Crystal & Space group & Theory & Result \\
\hline
K3ErCl6 & P21/c & r²SCAN+rVV10 & elastic constant (C44) 8.9 GPa; elastic constant (C55) 7.6 GPa; elastic constant (C66) 10.6 GPa; elastic constant (C15) 0.0 GPa; elastic constant (C25) 0.7 GPa; elastic constant (C35) 0.3 GPa \\
Co₃TmB₂ & P6/mmm & DFT (r2SCAN) & elastic constant (C11) 415 GPa; elastic constant (C12) 102 GPa; elastic constant (C13) 143 GPa; elastic constant (C33) 357 GPa; elastic constant (C44) 151 GPa \\
Pb$_3$ZrTi$_2$O$_9$ & Pmm2 & DFT (r2SCAN) & elastic constant (C44) 45.1 GPa; elastic constant (C55) 34.3 GPa; elastic constant (C66) 90.7 GPa \\
Ca$_2$PdZn & P2$_1$/m & DFT (r2SCAN) & elastic constant (C11) 65.3 GPa; elastic constant (C12) 33.7 GPa; elastic constant (C13) 25.8 GPa; elastic constant (C22) 69.4 GPa; elastic constant (C23) 34.0 GPa; elastic constant (C33) 58.7 GPa \\
Pb8Zn(BO3)6 & R-3 & DFT (r2SCAN) & elastic constant (C15) 2.6 GPa \\
CaZnMn$_3$Si$_5$O$_{15}$ & P$\bar{1}$ & r²SCAN+U & elastic constant (C44) 60.3 GPa; elastic constant (C55) 50.1 GPa; elastic constant (C66) 44.0 GPa; elastic constant (C14) -1.7 GPa; elastic constant (C15) 1.1 GPa; elastic constant (C16) 4.9 GPa \\
Ge$_3$As$_2$P & C2/m & r²SCAN+rVV10 & elastic constant (C44) 25.3 GPa; elastic constant (C55) 22.6 GPa; elastic constant (C66) 36.2 GPa; elastic constant (C15) 16.3 GPa; elastic constant (C25) 8.9 GPa; elastic constant (C35) 19.9 GPa \\
SrMg11Pt & C2/m & DFT (r2SCAN) & elastic constant (C11) 72.8 GPa; elastic constant (C12) 26.5 GPa; elastic constant (C13) 26.7 GPa; elastic constant (C22) 68.4 GPa; elastic constant (C23) 37.6 GPa; elastic constant (C33) 63.0 GPa \\